First-principles data

1. Cs3Au2I (C2/c): DFT-r2SCAN (remark: doubtful) hole effective mass (harmonic mean over directions) 1.409 m_0
2. Ca4N2ClI (R-3m, No. 166): SOGGA hole effective mass (harmonic mean over directions) 0.552 m_0
3. SrPbSe2 (R-3m, No. 166): DFT (LDA) hole effective mass (harmonic mean over directions) 0.331 m_0
4. NiPt3O8 (P-3m1, No. 164): r²SCAN+rVV10 hole effective mass (harmonic mean over directions) 2.323 m_0, mixing energy relative to NiO2 and PtO2 in the P-3m1 structure 21.21 meV per atom
5. Mg3ZnGe2O8 (R-3m, No. 166): DFT-HSE06 (remark: doubtful) hole effective mass (harmonic mean over directions) 1.379 m_0
6. CoCl3 (C2/m), sheet, 2 layers: DFT (LDA) (remark: doubtful) hole effective mass (harmonic mean over directions) 2.536 m_0
7. PtTeCl2 (P-1, No. 2): rev-vdW-DF2 (remark: doubtful) hole effective mass (harmonic mean over directions) 0.782 m_0
8. AgGaP2S6 (C2, No. 5), nanosheet, 1 monolayer: DFT-r2SCAN hole effective mass (harmonic mean over directions) 1.070 m_0